magnesiochromite (magnesium chromite)
functional: r2SCAN+U
modulus of the chromium nuclear quadrupole coupling e²Qq/h: 3.12 MHz
highest Cr NQR frequency: 1.58 MHz
principal EFG component V_zz at the O site: -0.95 ×10²¹ V/m²
(V_xx − V_yy)/V_zz at the O site: 0.05
modulus of the oxygen nuclear quadrupole coupling e²Qq/h: 0.586 MHz
highest O NQR frequency: 0.176 MHz

monoclinic BaSrSiO4 (space group No. 11)
functional: DFT-r2SCAN
modulus of the strontium nuclear quadrupole coupling e²Qq/h: 52.0 MHz
highest Sr NQR frequency: 8.53 MHz
principal EFG component V_zz at the Si site: 0.46 ×10²¹ V/m²
(V_xx − V_yy)/V_zz at the Si site: 0.85

hexagonal CaCo2Ga9 (space group No. 191)
functional: DFT-r2SCAN
modulus of the cobalt nuclear quadrupole coupling e²Qq/h: 19.5 MHz
highest Co NQR frequency: 4.17 MHz

C16H19NO3S (space group P21)
functional: r2SCAN+rVV10
modulus of the sulfur nuclear quadrupole coupling e²Qq/h: 6.06 MHz
highest S NQR frequency: 3.03 MHz

monoclinic C5H13NO (space group No. 14)
functional: r2SCAN+rVV10
modulus of the nitrogen nuclear quadrupole coupling e²Qq/h: 4.09 MHz
highest N NQR frequency: 3.36 MHz

LiBeN (space group P21/c)
functional: DFT-r2SCAN
modulus of the beryllium nuclear quadrupole coupling e²Qq/h: 1.52 MHz
highest Be NQR frequency: 0.766 MHz
principal EFG component V_zz at the N site: 1.60 ×10²¹ V/m²
(V_xx − V_yy)/V_zz at the N site: 0.33
modulus of the nitrogen nuclear quadrupole coupling e²Qq/h: 0.790 MHz
highest N NQR frequency: 0.657 MHz

Na3Cr2SbTe6 (space group C2/m)
functional: r2SCAN+rVV10
modulus of the antimony nuclear quadrupole coupling e²Qq/h: 15.4 MHz
highest Sb NQR frequency: 4.53 MHz

trigonal SrCaZn2Ga2 (space group No. 164)
functional: DFT-r2SCAN
modulus of the calcium nuclear quadrupole coupling e²Qq/h: 1.27 MHz
highest Ca NQR frequency: 0.272 MHz
principal EFG component V_zz at the Zn site: 6.73 ×10²¹ V/m²
(V_xx − V_yy)/V_zz at the Zn site: 0.00
modulus of the zinc nuclear quadrupole coupling e²Qq/h: 19.9 MHz
highest Zn NQR frequency: 5.96 MHz